Calculated properties

At the vdW-DF2 level, the (110) tetragonal PtVHf2 surface (space group P4/mmm) (9.2 Å thick film) (remark: doubtful: it includes the strain energy of another functional's geometry) shows a surface energy of 1.56 J m⁻². At the DFT-PBEsol level, cubic CoNb3 (space group Pm-3n) shows a max. Γ phonon freq. (computed cell) of 321.9 cm⁻¹, a Voigt-Reuss-Hill Poisson ratio ν_VRH of 0.312, a longitudinal acoustic velocity (polycrystalline average) of 6.066 km/s, a polycrystalline shear wave velocity of 3.168 km/s and a Debye characteristic temperature from elastic data of 420.8 K.